Calculated properties

Calculations on the etch step (*O)2SiF2 + HF(g) + NH3(g) → (*O)SiF3 + *OH + NH3(g) (HF breaking the Si-O back bond, with NH3 as the proton's relay) on amorphous SiO2 with 4.1 OH per nm² (at a site where one Si atom starts bonded to F at 1.58, F at 1.58, O at 1.59, O at 1.61 Å, 1.45 nm² cell) with ωB97M-V//r2SCAN+rVV10 (remark: r2SCAN+rVV10 missed its lab check on barriers; a barrierless path may exist; a better way to the gas may need less; a higher saddle may lie on the way; one patch of a glass that a learned potential made; one site of one small amorphous model; the reference surface relaxed to a lower form; the saddle covers only a later part of the step; the surface is metastable, as it has a lower form) yield an overall activation barrier including product desorption (maximum energy increase from any state to a subsequent one) of 1.55 eV.
With B3LYP-D4/C-PCM, we obtain for the first transition state in the aqueous cleavage of the Si-H bond of SiH2(GeH3)-H (a cluster model of SiGe) by F⁻ with NH4⁺ (3 further explicit waters, etchant at 1 mol/L, its parts already together, associative path; at this point: Si-F forms) a distance between the central Si and the leaving H of 1.483 Å, a magnitude of the imaginary wavenumber of 106 cm^-1, an interatomic distance r(Si-F) for the developing bond of 2.271 Å and a bond angle between the attacking and departing groups of 79 degrees.
Calculations on a single Pb adatom on TiN(111), with a full layer of O in the places of the next N with transition-state theory on r2SCAN+rVV10 (remark: this method missed its lab check on barriers; an idealized termination) yield an adatom hop rate per path along the easy diffusion direction at 25 °C of 2.4e+07 s⁻¹, an adatom hop rate per path along the easy diffusion direction at 100 °C of 2.2e+08 s⁻¹, an adatom hop rate per path along the easy diffusion direction at 250 °C of 2.8e+09 s⁻¹ and an adatom hop rate per path along the easy diffusion direction at 400 °C of 1.2e+10 s⁻¹.
Calculations on the band of the Hf-N stretch of N bonded to two C and Hf (mixed with the rock of CH3 bonded to N; symmetric N-C stretch of CH3 bonded to N; 2 modes per cell) at the reacting site after the step O-H* + Hf(NMe2)4 → O-Hf(NMe2)3* + HNMe2 on Ge(100)-(2×1) with coadsorbed OH and H (one pair per dimer, all OH along one edge of the dimer row) (supercell cross-section 1.3 nm²) with GGA-PBEsol (remark: not checked against measurements; another conformer than in r2SCAN+rVV10; the product may have lower forms) yield an IR band intensity per simulation cell (electric field along the surface normal) of 9.8 km/mol.
With HSE, we obtain for Ge on Si's site next to N on Si's site in diamond cubic Si [Fd-3m] (net spin 0 μB at charge +1 and 1 μB at charge 0) a transition level ε(+/0) measured from the VBM of 0.33 eV and a transition level ε(+/0) measured down from the CBM of 0.81 eV.
With PBEsol on r2SCAN+rVV10 geometries, we obtain for a freestanding 6-cation-layer (100) slab cleaved from bulk C2/m β-Ga₂O₃ (indexed on a 12.2 × 3.0 × 5.8 Å cell, 2×1 cell, bare, doped with 1 Si for Ga and 1 N for O per 35 Å² cell, dopants in the outermost cation layer) (remark: the same calculation in r2SCAN+rVV10 missed its lab check) a ΔE_seg of Si from the film centre (favourable if < 0) of 0.167 eV per Si.
With DD-PBE0 on HSE06 geometries, we obtain for the C_N–Mg_Si complex in β-silicon nitride (charge 0, spin 1/2, on the N site with 3 Si at a mean 1.73 Å, about C1 symmetry, nucleus: Si with 3 N at 1.71 to 1.73 Å and 1 C at 1.91 Å, 1.91 Å from the atom with the most spin, the higher in isotropic coupling's size of 2 such) a site spin magnetisation (Voronoi-cell integration) of 0.002 electrons.
With binary-encounter-Bethe (BEB) theory on G0W0 levels//ωB97X-D3(BJ), we obtain for gaseous Te(NMe2)(OH) (name: (dimethylamido)(hydroxo)tellurium) (remark: not checked against measurements) a total cross section for ionization by electron impact at 70 eV of 15.8 Å², a total cross section for ionization by electron impact at 100 eV of 15.2 Å², a total cross section for ionization by electron impact at 200 eV of 11.9 Å², a total cross section for ionization by electron impact at 500 eV of 6.91 Å² and a total cross section for ionization by electron impact at 1000 eV of 4.17 Å².